DFT results

According to scalar-relativistic PBE0, a neutral K atom interacting with a neutral Mo atom in vacuum (for the lowest-energy unrestricted determinant found) (remark: unlike r2SCAN's) has a net number of unpaired spins (1.8 Å apart) of 3. At the scalar-relativistic r2SCAN level, an isolated pair of neutral He and W atoms (lowest electronic state found, spin-unrestricted) (remark: spin-contaminated, so the true ground state's may differ) shows a net number of unpaired spins (0.6 Å apart) of 2, a net number of unpaired spins (0.8 Å apart) of 2 and a net number of unpaired spins (0.9 Å apart) of 2. At the scalar-relativistic r2SCAN level, an isolated pair of neutral Si and La atoms (lowest electronic state found, spin-unrestricted) (remark: spin-contaminated, so the true ground state's may differ) shows a net number of unpaired spins (0.25 Å apart) of 3 and a net number of unpaired spins (0.3 Å apart) of 3. According to scalar-relativistic Hartree-Fock, an isolated pair of neutral Sr and Mo atoms (lowest electronic state found, spin-unrestricted) (remark: the basis may hold a barely bound electron too tightly; unlike r2SCAN's) has a net number of unpaired spins (0.35 Å apart) of 2.